| crystal | space group | system | functional | remark | result |
|---|---|---|---|---|---|
| tetragonal SrMnGa | #129 | - | PBEsol | - | C13 26.13 GPa; C33 42.79 GPa; C44 25.89 GPa; largest on-site spin moment 3.157 μ_B; magnetocrystalline anisotropy K per atom (K > 0 for an easy axis) 0.134 meV atom⁻¹; uniaxial magnetocrystalline anisotropy constant K_u (positive for easy axis) 0.919 MJ/m³ |
| trigonal C6H16ClN | #159 | - | TM | - | computed E_gap 5.67 eV |
| Cd2STe | Pmc21 | - | PBEsol | - | polycrystalline shear modulus in the Voigt-Reuss-Hill approximation 14.76 GPa; E_Hill 40.30 GPa; Poisson's ratio (Hill) 0.366; polycrystalline longitudinal elastic wave velocity v_l 3.570 km s⁻¹; polycrystalline transverse sound velocity 1.643 km s⁻¹ |
| hexagonal ordered GaSe0.75S0.25 | #186 | - | MACE-MPA-0+D3(BJ) (machine-learned potential) | - | C44 11.90 GPa; Poisson's ratio (Hill) 0.253 |
| rhombohedral BiY2FeO6 | #146 | - | MACE-MPA-0 (machine-learned potential) | not the ground state | polycrystalline shear modulus in the Voigt-Reuss-Hill approximation 44.96 GPa; E_Hill 121.4 GPa; C11 221.4 GPa; C12 128.6 GPa; C13 98.53 GPa; C33 155.8 GPa |
| trigonal MoSn2S2Se4 | #156 | 3 GPa | LDA | - | D(E) averaged from about 0.2 eV below to about 0.2 eV above E_F 0.202 states/eV per atom |
| tetragonal Ag5Ga4 | #139 | - | PBEsol | - | V/N 16.6 Å3/atom |
| monoclinic BaSrLaBiO6 | #8 | at the lattice parameters of BaSrLaTaO6 | HSE06 | - | average nearest-neighbor distance ⟨d_NN⟩ 2.190 angstrom; average distance from the Bi site to its 6 nearest neighbors 2.074 angstrom |